Simulation summary

Calculations on vacancy-compensated Gd-doped Pca2₁ Hf₀.₅Zr₀.₅O₂, Gd on 12.5% of cation sites and vacancies on 3.12% of O sites (film constrained in plane to the (001) net of the polar phase, biaxially strained by 0%, own lowest-energy orientation, alloy modeled by one Hf₁₄Zr₁₄Gd₄O₆₂ SQS) with r²SCAN+rVV10 (remark: not checked against measurements) yield an energy relative to the polar Pca21 film of 0.0 meV per formula unit.
With rev-vdW-DF2, we obtain for adsorbed CH₃ on CoSi(100) (mixed Co/Si termination, Cl precoverage 8.5 nm⁻²) (surface cell area 1.17 nm²) (remark: this method missed its lab check on clean surfaces; the surface itself rearranges) an adsorption energy (negative if bound) of -1.25 eV and a change in adsorption energy from the clean surface (positive if weaker) of 1.05 eV.
With r²SCAN molecular dynamics, we obtain for the recoil ejection of SiF from the surface of F-substituted Si(100)-(2×1):OH,H (3.4 F/nm² replacing OH, originally one OH and one H per dimer with every OH on the same side of the row) (one run with SiF recoiling as a unit at an initial 8.666 eV along the outward normal, bound to the surface by 3 Si–Si bonds, its Si starting 1.51 Å below the uppermost atom, 1.18 nm² supercell at 0 K) a force pulling the SiF back (at 8.8 fs) of 3.46 eV/Å, a force pulling the SiF back (at 19.3 fs) of 4.62 eV/Å, a force pulling the SiF back (at 29.8 fs) of 2.79 eV/Å, a force pulling the SiF back (at 44.8 fs) of 1.27 eV/Å, a force pulling the SiF back (at 61.3 fs) of 1.14 eV/Å and a force pulling the SiF back (at 79.3 fs) of 1.05 eV/Å.
With HSE06 (relaxed in HSE06), we obtain for Cl on O's site in amorphous In-Ga-Zn oxide (In:Ga:Zn = 1:4:1) (at an O site originally bonded to Ga at 1.85 Å, Ga at 1.90 Å, Ga at 2.13 Å, Zn at 2.20 Å, Fermi level at the conduction band minimum, against ½Cl2 and ½O2) (remark: a learned potential made the glass; not checked against measurements; one site in one model) a formation energy (charge +1) of 2.98 eV and a formation energy (charge -1) of 3.24 eV.
Calculations on an ordered monolayer of the silanetriol C11H27NO3Si (O-H* + R-Si(OH)3 → O-Si(OH)2R* + H2O, R = 11-aminoundecyl) on β-Si3N4(0001) with 6.0 OH and 6.0 NH per nm² (4 molecules per nm², 2 per cell) with BEEF-vdW on rev-vdW-DF2 geometries (remark: this kind of calculation missed its lab check; such changes were mostly too negative; the silanes aren't cross-linked) yield a change in work function on coating (the step in the vacuum level, with no band bending) of -1.20 eV.
Calculations on an O atom (bonded to 1 In, 1 Ga and 1 Zn; 3.09 Å from the defect) at an O vacancy holding two H (charge 0; as two H on metals; the missing O was bonded to 2 In, 1 Ga and 1 Zn; nearest metals In at 2.0 Å, In at 2.2 Å, Ga at 2.3 Å, Zn at 2.8 Å and Ga at 3.3 Å) in a-In–Ga–Zn–O with cation ratio In:Ga:Zn = 3:1:2 with LAK on r²SCAN geometries (remark: such values missed their lab check; a learned potential made the glass; includes a lasting rearrangement of the glass) yield a quadrupole coupling C_Q of ¹⁷O of 5.25 MHz.
With HSE06, we obtain for germanium on a lattice site neighboring magnesium on a lattice site (GeC–MgC) in diamond (carbon) (ground-state structure at each charge state q) a relaxation volume (charge -1, Fermi level at the valence band top) of 18.9 Å³, a relaxation volume (charge -1, Fermi level at the conduction band bottom) of 18.1 Å³, a slope of the formation energy with tensile biaxial strain in the (001) plane (charge -1, Fermi level at the valence band top, minimum over orientations) of -1020 meV/%, a slope of the formation energy with tensile biaxial strain in the (001) plane (charge -1, Fermi level at the valence band top, maximum over orientations) of -895 meV/%, a slope of the formation energy with tensile strain under uniaxial stress along [110] (charge -1, Fermi level at the valence band top, minimum over orientations) of -569 meV/% and a slope of the formation energy with tensile strain under uniaxial stress along [110] (charge -1, Fermi level at the valence band top, maximum over orientations) of -317 meV/%.
Calculations on Ge on Mg's site in Mg3CdTe4 [P-43m] (an ordered alloy, with the pure elements as reservoirs) with rev-vdW-DF2 with HSE06 band edges (remark: not checked against measurements) yield a formation energy with Fermi level in mid gap of 2.37 eV and a most stable charge with Fermi level in mid gap of 0.00 e.
Calculations on interstitial oxygen near the interface between amorphous HfO₂ and the underlying amorphous InGa₃Zn₂O₈ (1.0 Å into amorphous InGa₃Zn₂O₈ from interface 2, bonded to 1 Hf + 1 In + 2 O at charge +2 and to 2 Hf + 1 In at charge -2) with TASK (remark: one site in one model; the defect moves or rebonds away from this site; not converged with the cell's size; the same calculation in HSE06 missed its lab check) yield a transition level above valence band of amorphous InGa3Zn2O8 (0/-2) of 1.31 eV.
With HSE06, we obtain for N on O's site next to N on O's site in ZrSiO4 [I41/amd] (charge -1, spin 1/2, about C1 symmetry, nucleus: N with 1 Si at 1.71 Å and 2 Zr at 2.16 to 2.26 Å, part of the defect and with the most spin) (remark: this charge is never the stable one) a principal ¹⁴N hyperfine value (smallest in size) of -12.6 MHz, a principal ¹⁴N hyperfine value (middle in size) of -14.0 MHz, a principal ¹⁴N hyperfine value (largest in size) of 93.0 MHz and a core-polarization part of the isotropic ¹⁴N hyperfine coupling of -35.5 MHz.
With HSE06, we obtain for an added N atom (bonded to 2 O at 1.23 to 1.24 Å and 1 In at 2.39 Å; 5.0 Å into the amorphous In2O3 from the interface) at N on O's site with added H (charge +6; 4.6 Å into the amorphous In2O3 from the interface) in a stack of amorphous In₂O₃ capped with amorphous HfO₂ (remark: one small model of the interface; includes a wider rearrangement of the stack; an unsure alignment; atoms move off their sites) an intrinsic-atomic-orbital (IAO) charge of N (ground state) of 0.37 e.
With r²SCAN, we obtain for an In atom (neighbours O at 2.07, 2.11, 2.19 and 2.26 Å; H at 1.80 and 2.44 Å; nearest metal Zn at 3.07 Å; 1.8 Å from the defect) at an O vacancy holding two H (charge 0; as two H on metals; the missing O was bonded to 1 In, 1 Ga and 2 Zn; nearest metals In at 2.1 Å, Zn at 2.1 Å, Zn at 2.1 Å, Ga at 2.5 Å and Zn at 3.4 Å) in a-In–Ga–Zn–O with cation ratio In:Ga:Zn = 1:1:2 (remark: such values missed their lab check, which had only other elements; a learned potential made the glass) a quadrupole coupling C_Q of ¹¹⁵In of -242 MHz and a field-gradient asymmetry η of 0.25.
With harmonic transition-state theory on RPBE//rev-vdW-DF2, we obtain for the surface reaction H₂O₂(ads) → 2 OH(ads) on Rh(111) with 1.9 preadsorbed Cp ligands per nm² (surface cell area 1.57 nm²) (remark: any barrier to entering the layer is left out) a log10 of the reaction probability per collision from the gas (300 °C, if the layer doesn't block it) of -2.9.
With r²SCAN, we obtain for silicon substituting for aluminum neighboring a hydrogen interstitial defect (Si_Al–Hᵢ) in sapphire (aluminium oxide) (net magnetization 0 μB (q = +2), 1 μB (q = +1)) (remark: it has rearranged away from the named sites; one charge is never the lowest (negative U); the pair isn't bound at some charges; this method missed its lab check) a transition level above valence band (+2/+1) of 4.84 eV and a transition level below conduction band (+2/+1) of 2.31 eV.
With r²SCAN, we obtain for vacancy-assisted antimony migration in zirconium disilicide [Cmcm] (Si-site substitution with a V_Si partner, c < a < b setting) (remark: this method missed its lab check) an activation energy of diffusion at a fixed vacancy concentration of 0.84 eV.
With r²SCAN, we obtain for the 14 non-hydroxyl O atoms (those within 4 Å of the defect) at an O vacancy holding two H (charge +2; as one H on metal and a hydroxyl; the missing O was bonded to 4 Zn; nearest metals Zn at 1.9 Å, Zn at 1.9 Å, Zn at 2.3 Å, Zn at 2.9 Å and Zn at 3.1 Å) in a-GaZnO (Ga:Zn = 1:5) (remark: not checked against measurements; a learned potential made the glass; without the cell's charged background, about 0.2 eV higher per unit of positive charge) a mean initial-state O 1s binding-energy shift (relative to the same atoms without the defect) of 0.17 eV.
With harmonic transition-state theory on RPBE//rev-vdW-DF2, we obtain for the reaction BI* → B* + I* on Mo(111) (remark: no saddle, as the path falls straight to the products; a reactant or product has no intact minimum) a log10 of the backward rate constant in s⁻¹ (300 °C, per site at unit coverages) of -34.6.
Calculations on silicon substituting for indium neighboring an indium vacancy defect (SiIn–VIn) in indium(III) phosphide (charge -2, atom: P with 1 Si at 2.23 Å and 2 In at 2.58 Å, 2.2 Å from the defect) with HSE06 ΔSCF on r²SCAN geometries (remark: such values missed their lab check, which had only other elements; one k-point can split like atoms by about 0.3 eV) yield a core-level P 2p binding-energy shift (relative to the perfect crystal) of -0.62 eV.
Calculations on magnesium substituting for silicon neighboring a carbon self-interstitial (Mg_Si–Cᵢ) in 4H-carborundum (4H polytype, charge +1, Cs symmetry, local vibrational mode: the 2nd highest of 8) with PBEsol at r²SCAN's lattice (remark: may lie within the host's longitudinal optical band) yield a harmonic wavenumber of 971 cm-1.
With HSE06 on r²SCAN geometries, we obtain for P-4m2 GaAlAs₂ doped with 1.4×10²¹ cm⁻³ O (6.25% of the As sites) (ordered alloy, periodic array of neutral dopants, at the undoped r2SCAN lattice, site symmetry mm2, no spin-orbit coupling) (remark: not checked against measurements; another form is close in energy, and other methods may prefer it; the conduction band edge is ill-defined) a shift on doping of the lowest level into which the conduction band edge splits (majority spin) of -1.206 eV, a spectral weight of the lowest level into which the conduction band edge splits (majority spin) of 19 %, a shift on doping of the second-lowest level into which the conduction band edge splits (majority spin) of -0.136 eV, a spectral weight of the second-lowest level into which the conduction band edge splits (majority spin) of 32 %, a shift on doping of the third-lowest level into which the conduction band edge splits (majority spin) of 0.488 eV and a spectral weight of the third-lowest level into which the conduction band edge splits (majority spin) of 14 %.
Calculations on the first intermediate (IM1) in the aqueous reaction of the HF₂⁻ ion with Si(OH)₃-NHSiH₃ (silicon nitride cluster model, Si-N cleavage) (no further explicit waters, etchant at 1 mol/L, associative path; at this point: adduct) with ωB97M-V/SMD//B3LYP-D4 yield a Si-N Wiberg bond order (bond to the leaving group) of 0.73, an intrinsic atomic orbital charge on the central Si of 1.87 e, an intrinsic atomic orbital charge on the leaving N of -1.20 e and a Si-F Wiberg bond order (new bond) of 0.47.
Calculations on zinc substituting for aluminum neighboring zirconium substituting for aluminum (ZnAl–ZrAl) in aluminium nitride (charge +1, spin 1/2, about Cs symmetry, nucleus: Al with 4 N at 1.87 to 1.90 Å, 1.9 Å from the atom with the most spin, mean of 2 alike) with DD-PBE0 on HSE06 geometries yield a quadrupole coupling eQVzz/h of ²⁷Al of 4.91 MHz and a net spin on the atom (in its Voronoi cell) of -0.003 electrons.
With r²SCAN, we obtain for silicon substituting for gallium neighboring titanium substituting for gallium (SiGa–TiGa) in β-gallia [C2/m] (charge +1, at a 4-fold site of Ga and a 6-fold site of Ga, Cs symmetry, local vibrational mode: the 4th highest of 4, mostly of atoms other than the defect's Si) (remark: its lab check passed, but had no case like this; may lie within the host's longitudinal optical band) an isotope shift of the harmonic wavenumber (³⁰Si in place of ²⁸Si at the defect's Si) of -1.1 cm-1.
Calculations on an In atom (neighbours O at 2.06, 2.07, 2.10, 2.15 and 2.34 Å; nearest metal Ga at 2.97 Å; 4.13 Å from the defect) at an O vacancy with one H 3.1 Å away (charge 0; as H on metal; the missing O was bonded to 1 In, 1 Ga and 2 Zn; the metals nearest to the vacant site are Zn at 1.9 Å, In at 2.2 Å, In at 2.4 Å, Ga at 2.7 Å and Ga at 3.4 Å) in a-In–Ga–Zn–O with cation ratio In:Ga:Zn = 4:2:3 with LAK on r²SCAN geometries (remark: a learned potential made the glass; it may ionize in a larger cell; this form is never the stable one in HSE06) yield a net s spin on the atom (in its PAW sphere) of 0.004 electrons, a net p spin on the atom (in its PAW sphere) of 0.002 electrons and a net d spin on the atom (in its PAW sphere) of 0.001 electrons.
Calculations on the aqueous cleavage of the Si-Si bond of SiH2(NH2)-SiH3 (a cluster model of silicon-rich nitride) by F⁻ (3 further explicit waters, etchant at 1 mol/L, associative path) with DLPNO-CCSD(T)/CBS//B3LYP-D4 plus ωB97M-V/SMD solvation (remark: this method missed its lab check) yield a Gibbs energy of the third intermediate relative to the separated reactants (adduct, 25 °C) of 29.6 kJ/mol, a Gibbs energy of the fourth transition state relative to the separated reactants (Si-Si breaks, 25 °C) of 51.9 kJ/mol, a Gibbs energy of the fourth intermediate relative to the separated reactants (with the bond broken and a new group on the center, 25 °C) of 8.2 kJ/mol, a Gibbs energy of the fifth transition state relative to the separated reactants (H transfer, 25 °C) of 18.9 kJ/mol and a Gibbs energy of the product complex relative to the separated reactants (25 °C) of -73.7 kJ/mol.
Calculations on Ni(PF₃)₄(g) + 2 SiCl₄(g) + 4 H₂(g) → NiSi₂(s) + 4 PF₃(g) + 8 HCl(g) with RPBE//rev-vdW-DF2 (remark: this method missed its lab check, putting depositions too far uphill) yield a reaction free energy with each gas at 1 bar (400 °C) of 0.23 eV.
Calculations on the second intermediate in the aqueous cleavage of the Si-O bond of SiF3-OSiH3 (a cluster model of SiO2) by acetic acid (3 further explicit waters, etchant at 1 mol/L, associative path; at this point: adduct) with B3LYP-D4/C-PCM yield a Si-O distance (bond to the leaving group) of 1.743 Å.
Calculations on the reaction Ir(EtCp)(chd)* → Ir(cyclo[CH2CHCHCHCHCH])(EtCp)* + H* on Ir(211) precovered with 7.7 O per nm² (1.82 nm² cell, chd: 1,3-cyclohexadiene) with RPBE//rev-vdW-DF2 (remark: a lower path may have been missed) yield an energy of the transition state relative to the gas-phase reactant of 2.50 eV.
With optB88-vdW//rev-vdW-DF2, we obtain for the reaction Al(C2H5)2(EtCp)* → Al(C2H5)(EtCp)* + C2H5* on Al/Ir-terminated IrAl(110) (remark: the same calculation in rev-vdW-DF2 missed its lab check; an adsorbate's ring lies on the surface, and has nearly left its metal) an activation barrier from the adsorbed reactant of 0.58 eV.
Calculations on sub-surface interstitial nitrogen below tetragonal MoSi₂(110) with Mo/Si termination (nitrogen overlayer of 9.3 atoms/nm² (5 per cell), most loosely bound atom at its most stable interstitial site within a depth of 2.15 Å, others left adsorbed) with rev-vdW-DF2 (remark: the layer reconstructs the surface, and other reconstructions may be lower; a whole plane shifted sideways, so it may depend on the slab's size) yield a largest displacement of a host atom (in the cell, from all its N atoms together) of 1.24 Å and a strain energy of the host lattice (in the cell, from all its N atoms together) of 3.09 eV.
With rev-vdW-DF2, we obtain for the band of the O-H stretch of weakly hydrogen-bonded OH bonded to three Zn (one mode per cell) at the reacting site after the step O-H* + SiMe3(NMe2) → O-SiMe3* + HNMe2 on (0001) facet of hexagonal wurtzite ZnO hydroxylated to 5.6 bridging OH sites per nm² (cell area 1.1 nm²) (remark: the slab has an unscreened polarization field; the product may have lower forms) a mean length of the stretching bonds of 0.972 Å.
Calculations on gaseous VCl3(OSiMe3) (name: trichloro(trimethylsiloxo)vanadium) with ωB97X-D3(BJ) yield a shortest V-Cl distance (center to ligand) of 2.140 Å, a longest V-Cl distance (center to ligand) of 2.159 Å, a V-O distance of 1.687 Å, a smallest Cl-V-Cl angle of 105 degrees, a largest Cl-V-Cl angle of 110 degrees and a smallest Cl-V-O angle of 105 degrees.